hexagonal Ta2N (space group P-31m), silver incorporated on the tantalum sublattice, 1 in 18; PET-MAD-S 1.6 (machine-learned potential); substitution energy: 3.40 eV
hexagonal Cu3Sn (space group P63/mmc), germanium incorporated on the copper sublattice, 1 in 18; SevenNet-l3i5 (machine-learned potential); substitution energy: 0.55 eV
triclinic ZrSnS2Se2 (space group P-1), gallium incorporated on the tin sublattice, 1 in 4; r²SCAN+D3(BJ); substitution energy: 0.54 eV
monoclinic YSnF7 (space group P21), erbium incorporated on the yttrium sublattice, 1 in 4; GGA-PBEsol; substitution energy: 0.89 eV